Simulation summary

formula; symmetry; theory; shear modulus [GPa]; Young's modulus [GPa]
Er2Ti2O7; Fd-3m; DFT-r2SCAN; 114; 290
HfTa2Si6; C222; DFT-r2SCAN; 144; 341
SrAg5; #191; r²SCAN+rVV10; 28; 74
Sc2NbNi9; P4/mmm; DFT-r2SCAN; 89; 230
Sc4ZrN4; #166; DFT-r2SCAN; 93; 235
TlCu(SO4)(OH); #11; r²SCAN+U+rVV10; 15; 40
PbZn16Si7O40; Cm; DFT-r2SCAN; 28; 77
Li3GaGeO5; #33; DFT-r2SCAN; 47; 119
Sc3P2S; #71; DFT-r2SCAN; 74; 180
KInO2; #166; r²SCAN+rVV10; 57; 144
ordered Ba1.5Ca1.5MoN4; #19; DFT-r2SCAN; 32; 83
ThW2Si2C; #123; r²SCAN+rVV10; 116; 295